Computed values

Q: What does r2SCAN+rVV10 give for KLi2AgP2O7 (C2221)?
A: The V/N is 12 Å³/atom.